Calculated properties

| Formula | Space group | Case | Theory | Remark | Result |
|---|---|---|---|---|---|
| WMo2ReS8 | Pmm2 | phosphorus substituting for sulfur (next to 1 Mo and 2 W), 6.25% P doping | r2SCAN+D3(BJ) | - | D(E) averaged from about 0.4 eV below to about 0.4 eV above EF 0.254 states/eV per atom |
| CoAg | P4/mmm | - | LDA | - | D(E) averaged from about 0.4 eV below to about 0.4 eV above EF 1.288 states/eV per atom; spin polarization around the Fermi energy -76.55 %; maximum site-projected spin moment 1.669 μB |
| BaPtSi3 | I4mm | cobalt substituting for platinum, on 1 of 5 sublattice sites | GGA-PBEsol | - | D(E) averaged from about 0.4 eV below to about 0.4 eV above EF 0.333 states/eV per atom |
| Pd3In2PCl | R3m | neutral antisite indium on the chlorine sublattice, 28 atoms per supercell | GGA-PBE | - | D(E) averaged from about 0.4 eV below to about 0.4 eV above EF 0.392 states/eV per atom |
| TiZrPTe2 | - | neutral antisite tellurium on the phosphorus sublattice in a sheet, 35 atoms per supercell | GGA-PBEsol | - | D(E) averaged from about 0.4 eV below to about 0.4 eV above EF 0.393 states/eV per atom |
| Si3C2Ge | I-4m2 | - | GGA-PBE | - | D(E) averaged from about 0.4 eV below to about 0.4 eV above EF 0.203 states/eV per atom |
| CoCu3Al2 | R-3m | - | GGA-PBE | - | D(E) averaged from about 0.4 eV below to about 0.4 eV above EF 0.740 states/eV per atom; spin polarization around the Fermi energy -33.82 %; maximum site-projected spin moment 0.958 μB |
| Zr2TiN3 | P2/m | niobium substituting for zirconium (site 2 of 3), 12.5% Nb doping | r²SCAN | - | D(E) averaged from about 0.4 eV below to about 0.4 eV above EF 0.387 states/eV per atom |
| Sn4SiGe3 | P3m1 | In substituting for Sn (next to 3 Ge and 1 Sn), under +3% of biaxial strain in the (0001) plane (on the ordered crystal's own axes), 25% In | RPBE+D3 | - | D(E) averaged from about 0.4 eV below to about 0.4 eV above EF 0.300 states/eV per atom |
| TiIrO4 | Cmmm | - | GGA-PBEsol | - | D(E) averaged from about 0.4 eV below to about 0.4 eV above EF 0.363 states/eV per atom; Hill shear modulus 99.82 GPa; E_Hill 265.6 GPa; Poisson's ratio (Voigt–Reuss–Hill average) 0.331 |
| Sr2TiNbO6 | P4/mmm | Sn substituting for Ti, 1 in 4 | r²SCAN | - | D(E) averaged from about 0.4 eV below to about 0.4 eV above EF 0.230 states/eV per atom |
| SrFe2As2 | I4/mmm | - | r2SCAN+rVV10 | doubtful | D(E) averaged from about 0.4 eV below to about 0.4 eV above EF 0.681 states/eV per atom |